Computed values

Crystal  Case  Functional  Remark  IR intensity per cell with the field normal to the surface [km/mol]
(101) surface of α-cristobalite SiO2 with 4.9 Q³ silanols/nm²  band of the Si-O stretch of OH bonded to Si (mixed with the motion of the slab's own bonds; the lower in wavenumber of 2 such; one mode per cell) at the reacting site before the step O-HfCl3* + H2O2 → O-HfCl2(OOH)* + HCl (earlier: HfCl4 binds at O-H and loses Cl as HCl), 1.6 nm² supercell  GGA-PBEsol  not checked against measurements  27